Computed values

At the RPBE level, Sn substituting for Si at the (113) twin boundary in C54 TiSi2 (1.4 solute atoms per nm², with a the shortest axis and c the longest) (remark: not checked against measurements) shows a segregation energy from the same sort of site in bulk TiSi2 (negative if bound) at the most stable site of -1.02 eV.